DFT results

HSE06 gives the (Hf_La–V_La) defect complex in hexagonal La2O3 [P-3m1] (charge -3, spin 1/2, about C1 symmetry, nucleus: La with 7 O at 2.39 to 2.74 Å, 3.88 Å from the atom with the most spin) (remark: not fully relaxed; probably depends on the cell's size; the isotropic part lacks core polarization) a smallest-magnitude principal value of the HFC tensor A(¹³⁹La) of -2.08 MHz, an intermediate-magnitude principal value of the ¹³⁹La hyperfine tensor of -2.84 MHz and a largest-magnitude principal value of the ¹³⁹La hyperfine tensor of 20.1 MHz.